Simulation summary

When a Zn atom (bonded to 4 O; to 5 O without the defect; 2.44 Å from the defect) at an O vacancy holding two H (charge +2; as one H on metal and a hydroxyl; the missing O was bonded to 2 In and 2 Zn; nearest metals In at 2.1 Å, Zn at 2.1 Å, Zn at 2.4 Å, In at 2.8 Å and Zn at 3.0 Å) in amorphous oxide of In and Zn in the atomic ratio 1:2 is calculated with r2SCAN (remark: such values missed their lab check; a learned potential made the glass), the ⁶⁷Zn quadrupolar coupling constant C_Q is 32.2 MHz and the electric-field-gradient (EFG) asymmetry η is 0.40.
We ran LAK on r²SCAN geometries on a Zn atom (bonded to 4 O; 3.32 Å from the defect) at an O vacancy holding one H (charge -1; as H on metal; the missing O was bonded to 1 In and 2 Zn; nearest metals Zn at 1.6 Å, Zn at 1.8 Å, In at 1.8 Å, In at 2.8 Å and Zn at 2.8 Å) in a-InGaZnO (In:Ga:Zn = 1:1:4) (remark: such values missed their lab check; a learned potential made the glass; metals trap two of the electrons, and in HSE06 such forms are almost never as stable as charge +1) and found that its ⁶⁷Zn quadrupolar coupling constant C_Q is 12.7 MHz.